Calculated properties

β-Si3N4 in P63/m, Pb on Si's site, charge -1, spin 1/2, about Cs symmetry, nucleus: N with 2 Si at 1.65 to 1.66 Å and 1 Pb at 2.15 Å, 2.15 Å from the atom with the most spin, mean of 2 alike | DD-PBE0 on HSE06 geometries (remark: this charge is never the stable one) | ¹⁴N isotropic hyperfine coupling constant 65.0 MHz | ¹⁴N anisotropic hyperfine constant b (A∥ = a + 2b) 9.49 MHz | C_Q(¹⁴N) -1.83 MHz | integrated spin magnetization in the atom's Voronoi volume 0.184 electrons